{"formula": "Ni2Hf2P3", "sg": "C2/m", "case": "(100) slab, non-spin-polarized", "xc": "r²SCAN", "vacuum work function [eV]": 4.71}
{"formula": "rhombohedral LaOF", "sg": "R-3m", "xc": "r²SCAN", "total magnetic moment per atom [μB per atom]": 0.00}
{"formula": "CaB2C6", "sg": "Fmm2", "xc": "DD-RSH-CAM", "calculated DD-RSH-CAM Eg(min. direct) − Eg(fundamental) [eV]": 0.00}
{"formula": "Al2S3", "sg": "R-3c", "xc": "r²SCAN", "formation energy from the elements [eV per atom]": -1.21, "observed": "Al2S3 (P61): formation enthalpy = -724 kJ/mol (single crystal, 298 K)"}